{"compound": "(0001)-oriented epsilon-NiIn surface", "space_group": "P6/mmm, No. 191", "system": "top layer half a layer of In, then Ni3In", "method": "r2SCAN meta-GGA", "γ_surf [J m⁻²]": 1.39}
{"compound": "monoclinic Ga2O3", "system": "beryllium–zirconium complex (Be_Ga–Zr_Ga)", "method": "HSE06 hybrid DFT", "net magnetic moment of the defect with charge +1 [μB]": 1, "net magnetic moment of the defect with charge 0 [μB]": 0}
{"compound": "AgAl3As2Te2", "space_group": "P-4m2, No. 115", "system": "tellurium-on-arsenic antisite defect (Te_As), at the defect's most favorable μ limit", "method": "r2SCAN+rVV10 with HSE06 band edges", "formation energy with the Fermi level at midgap [eV]": 0.69}
{"compound": "half-Heusler DyNiBi", "system": "oxygen replacing bismuth (O_Bi)", "method": "r2SCAN with HSE06 band edges", "remark": "4f levels left out", "(0/-) CTL above the VBM [eV]": 0.10, "(0/-) CTL below the CBM [eV]": 0.20}
{"compound": "Rb2Pt3S4", "space_group": "Fmmm", "system": "Sm on Pt's site, site 8e at 0.25 0.25 0, in the growth that favours it most", "method": "r2SCAN+rVV10 with HSE06 band edges", "formation energy with the Fermi level at midgap [eV]": 2.27}
{"compound": "BaBi2B4O10", "space_group": "P2_1/c, No. 14", "system": "missing barium atom (v_Ba), at the defect's most favorable μ limit", "method": "r2SCAN with HSE06 band edges", "remark": "further charges may be stable", "formation energy with the Fermi level at midgap [eV]": 1.09}
{"compound": "Co2Al9", "space_group": "P2_1/c, No. 14", "system": "Al and Co on each other's sites, charge: 0", "method": "r2SCAN meta-GGA", "formation energy of a close antisite pair [eV]": 2.23}
{"compound": "YSbS3", "space_group": "P21/m", "system": "S on Sb's site, in the growth that favours it most", "method": "r2SCAN+rVV10 with HSE06 band edges", "ΔEf(q = +1) with the Fermi energy at the VBM [eV]": 1.00, "ΔEf(q = 0) with the Fermi energy at the VBM [eV]": 1.68, "ΔEf(q = -1) with the Fermi energy at the VBM [eV]": 1.76}
{"compound": "β-BaAlF5", "system": "yttrium replacing barium (Y_Ba), 4e site at (0.28, 0.23, 0.02), most favorable growth conditions for the defect", "method": "r2SCAN with HSE06 band edges", "formation energy with the Fermi level at midgap [eV]": -1.10}
{"compound": "c-In2O3", "system": "fluorine–fluorine complex (F_i–F_i)", "method": "HSE06 hybrid DFT", "remark": "F_i–F_i(+1) can rearrange into a lower defect; F_i–F_i can rearrange into a lower defect; another spin is within 0.1 eV", "net magnetic moment of the defect with charge +1 [μB]": 1}
{"compound": "h-BN", "space_group": "P6_3/mmc, No. 194", "system": "vacancy–vacancy complex (v_B–v_N)", "method": "HSE06 hybrid DFT", "remark": "the host may rearrange around v_B–v_N(+2)", "net magnetic moment of the defect with charge +2 [μB]": 2}
{"compound": "SrSeO3", "space_group": "P2_1/m, No. 11", "system": "yttrium replacing strontium (Y_Sr)", "method": "r2SCAN with HSE06 band edges", "emission bandwidth at 300 K for hole capture by a center of charge 0 [eV]": 0.86}